Simulation summary

We ran PBE on a neutral O vacancy (site 1 of 4) in HfZrO4 (space group Pc) (24-atom cell, from the pure elements) (remark: doubtful: it includes the strain energy of another functional's geometry) and found that its E_f is 6.19 eV.